Computed values

Within RPBE, a single Co adatom on Co(0001) with 25% of the surface-layer atoms replaced by Ag (remark: the added element's arrangement is assumed) is found to have a distance to the nearest Co atom (at the easiest hop's saddle) of 2.18 Å, a height above the clean surface's outermost atom (at the easiest hop's saddle) of 1.22 Å, a Bader charge (at the easiest hop's saddle) of 0.17 e and a magnitude of its Hirshfeld spin moment (at the easiest hop's saddle) of 2.14 μB.